{"formula": "CGaTi₂ MAX phase", "sg": "#194", "xc": "optB86b-vdW", "near-Fermi-level density of states (DOS, window half-width ≈ 0.4 eV) [states/eV per atom]": 0.399}
{"formula": "tetragonal Rh₃Zn", "sg": "#139", "case": "neutral Zn vacancy, periodic cell with 32 atoms", "xc": "GGA-PBEsol", "near-Fermi-level density of states (DOS, window half-width ≈ 0.4 eV) [states/eV per atom]": 0.958}
{"formula": "BaMgGa", "sg": "P4/nmm", "case": "Ag substituting for Mg, 1 in 8", "xc": "GAM", "near-Fermi-level density of states (DOS, window half-width ≈ 0.4 eV) [states/eV per atom]": 0.811}
{"formula": "FeCoNi6B4", "sg": "Amm2", "xc": "GGA-PBEsol", "near-Fermi-level density of states (DOS, window half-width ≈ 0.4 eV) [states/eV per atom]": 0.777, "spin polarisation near the Fermi level [%]": -16.66, "largest single-site spin moment (m_max) [Bohr magnetons]": 1.660, "ΔE_mix vs. Fmm2 CoNi₃B₂ and Fmm2 FeNi₃B₂ [meV atom⁻¹]": -2.590}
{"formula": "tetragonal BaGe₃Mg₄", "sg": "#123", "case": "neutral Mg vacancy, periodic cell with 32 atoms", "xc": "optB88-vdW", "near-Fermi-level density of states (DOS, window half-width ≈ 0.4 eV) [states/eV per atom]": 0.233}
{"formula": "orthorhombic CGe₅Si₅Sn", "sg": "#25", "case": "neutral Si on the Sn site, periodic cell with 48 atoms", "xc": "GGA-PBEsol", "near-Fermi-level density of states (DOS, window half-width ≈ 0.4 eV) [states/eV per atom]": 0.136}
{"formula": "CoAlGe", "sg": "P4/nmm", "case": "Pb substituting for Ge, 1 in 8", "xc": "HSE", "near-Fermi-level density of states (DOS, window half-width ≈ 0.4 eV) [states/eV per atom]": 0.263, "spin polarisation near the Fermi level [%]": 2.17, "total magnetization of the cell [Bohr magnetons]": 5.807, "largest single-site spin moment (m_max) [Bohr magnetons]": 0.953}
{"formula": "Pd3Pt5Si2Ge6", "sg": "Pm", "xc": "GGA-PBEsol", "near-Fermi-level density of states (DOS, window half-width ≈ 0.4 eV) [states/eV per atom]": 0.279}
{"formula": "trigonal dimolybdenum carbide", "sg": "#162", "case": "Pb substituting for Mo, 1 out of 18", "xc": "vdW-DF3-opt2", "near-Fermi-level density of states (DOS, window half-width ≈ 0.4 eV) [states/eV per atom]": 0.609}
{"formula": "rhombohedral Al₃La₂Pt", "sg": "#166", "case": "Sn substituting for Al, 1 out of 12", "xc": "r²SCAN", "near-Fermi-level density of states (DOS, window half-width ≈ 0.4 eV) [states/eV per atom]": 0.537}
{"formula": "Heusler ScPd2In", "sg": "Fm-3m", "case": "Pt substituting for Pd, 1 in 16", "xc": "optB88-vdW", "near-Fermi-level density of states (DOS, window half-width ≈ 0.4 eV) [states/eV per atom]": 0.537}
{"formula": "tetragonal Ga₆LaRh", "sg": "#123", "case": "neutral Ar interstitial defect, periodic cell with 32 atoms", "xc": "HSE12s", "near-Fermi-level density of states (DOS, window half-width ≈ 0.4 eV) [states/eV per atom]": 0.240}
{"formula": "tetragonal Al₂Co₃Mo", "sg": "#123", "xc": "HSE", "near-Fermi-level density of states (DOS, window half-width ≈ 0.4 eV) [states/eV per atom]": 0.211}
{"formula": "orthorhombic MoTaTe₄", "sg": "#31", "xc": "HSE06+D3(BJ)", "near-Fermi-level density of states (DOS, window half-width ≈ 0.4 eV) [states/eV per atom]": 0.321}
{"formula": "Y2Co4Si3P", "sg": "P4mm", "case": "neutral H interstitial, 40-atom cell", "xc": "r²SCAN", "near-Fermi-level density of states (DOS, window half-width ≈ 0.4 eV) [states/eV per atom]": 0.493, "total magnetization of the cell [Bohr magnetons]": 5.128, "largest single-site spin moment (m_max) [Bohr magnetons]": 0.717}
{"formula": "Fe3Co6NiPd5", "sg": "Cm", "xc": "GGA-PBEsol", "near-Fermi-level density of states (DOS, window half-width ≈ 0.4 eV) [states/eV per atom]": 1.151, "spin polarisation near the Fermi level [%]": -63.52, "largest single-site spin moment (m_max) [Bohr magnetons]": 2.707, "ΔE_mix vs. R3m FeCo₂Ni₂ and R3m FeCo₂Pd₂ [meV atom⁻¹]": 11.11}
{"formula": "trigonal N₆Nb₃TiZr₂", "sg": "#156", "case": "S substituting for N (site 3 of 6), 1 out of 24", "xc": "N12", "near-Fermi-level density of states (DOS, window half-width ≈ 0.4 eV) [states/eV per atom]": 0.368}
{"formula": "Mg3YRhNi7", "sg": "Cm", "case": "Cd substituting for Mg (next to 1 Mg, 9 Ni, 3 Rh and 3 Y), 1 in 9", "xc": "r²SCAN", "near-Fermi-level density of states (DOS, window half-width ≈ 0.4 eV) [states/eV per atom]": 0.905}
{"formula": "cubic BaNiSb", "sg": "#198", "xc": "HSEsol", "near-Fermi-level density of states (DOS, window half-width ≈ 0.4 eV) [states/eV per atom]": 0.506}
{"formula": "tetragonal Ag₃Al₅", "sg": "#99", "case": "Ge substituting for Al (site 5 of 5), 1 out of 20", "xc": "GGA-PBEsol", "near-Fermi-level density of states (DOS, window half-width ≈ 0.4 eV) [states/eV per atom]": 0.337}
{"formula": "tetragonal BaFe₄Se₈Sr", "sg": "#83", "xc": "HSE", "remark": "not the ground state", "near-Fermi-level density of states (DOS, window half-width ≈ 0.4 eV) [states/eV per atom]": 0.320, "spin polarisation near the Fermi level [%]": 66.38, "largest single-site spin moment (m_max) [Bohr magnetons]": 3.060}
{"formula": "trigonal Sc₂Se", "sg": "#164", "case": "neutral interstitial Sc, periodic cell with 27 atoms", "xc": "r²SCAN", "remark": "doubtful: a label or description may not fit the structure that was computed", "near-Fermi-level density of states (DOS, window half-width ≈ 0.4 eV) [states/eV per atom]": 0.928}
{"formula": "tetragonal Ga₁₁Ti₅", "sg": "#99", "case": "Cd substituting for Ga (site 7 of 7), 4.55% Cd-doped", "xc": "r2SCAN+SOC", "near-Fermi-level density of states (DOS, window half-width ≈ 0.4 eV) [states/eV per atom]": 0.377}
{"formula": "Heusler AlNbRu₂", "case": "Cu substituting for Al, 1 out of 8", "xc": "HSE", "near-Fermi-level density of states (DOS, window half-width ≈ 0.4 eV) [states/eV per atom]": 0.281}
{"formula": "tetragonal FeMgPd₆", "sg": "#123", "case": "Ag substituting for Mg, 1 out of 4", "xc": "HSE", "near-Fermi-level density of states (DOS, window half-width ≈ 0.4 eV) [states/eV per atom]": 0.476, "spin polarisation near the Fermi level [%]": -42.09, "largest single-site spin moment (m_max) [Bohr magnetons]": 3.833}
{"formula": "cubic Fe₁₁Si₅", "sg": "#221", "case": "Ni substituting for Fe (next to 3 Fe and 5 Si), 1 out of 22", "xc": "mBEEF", "near-Fermi-level density of states (DOS, window half-width ≈ 0.4 eV) [states/eV per atom]": 0.484, "spin polarisation near the Fermi level [%]": 44.64, "total magnetization of the cell [Bohr magnetons]": 26.04, "largest single-site spin moment (m_max) [Bohr magnetons]": 2.839}
{"formula": "hexagonal Cu₃Zn", "sg": "#194", "case": "Ni substituting for Zn, 1 out of 6", "xc": "BEEF-vdW", "remark": "doubtful", "near-Fermi-level density of states (DOS, window half-width ≈ 0.4 eV) [states/eV per atom]": 0.317}
{"formula": "Ti2NbMn3", "sg": "P4/mmm", "case": "neutral Nb vacancy, 24-atom cell", "xc": "GGA-PBEsol", "near-Fermi-level density of states (DOS, window half-width ≈ 0.4 eV) [states/eV per atom]": 1.054, "spin polarisation near the Fermi level [%]": -40.82, "total magnetization of the cell [Bohr magnetons]": 9.54, "largest single-site spin moment (m_max) [Bohr magnetons]": 1.262}
{"formula": "monoclinic Cd₄S₃SnTe₂", "sg": "#8", "case": "neutral Cd vacancy (site 2 of 4), periodic cell with 30 atoms", "xc": "OFR2", "near-Fermi-level density of states (DOS, window half-width ≈ 0.4 eV) [states/eV per atom]": 0.215}
{"formula": "ScTi5N6", "sg": "C2/m", "case": "C substituting for N (site 2 of 2), 1 in 24", "xc": "r²SCAN", "near-Fermi-level density of states (DOS, window half-width ≈ 0.4 eV) [states/eV per atom]": 0.371}
{"formula": "Mg2AgGeTe4", "sg": "I-42m", "case": "Sb substituting for Ge, 1 in 5", "xc": "GGA-PBEsol", "near-Fermi-level density of states (DOS, window half-width ≈ 0.4 eV) [states/eV per atom]": 0.263}
{"formula": "trigonal NbS₃SeSn", "sg": "#156", "case": "Bi substituting for Sn (next to 6 S), 1 out of 6", "xc": "HSE06+D3(BJ)", "near-Fermi-level density of states (DOS, window half-width ≈ 0.4 eV) [states/eV per atom]": 0.349}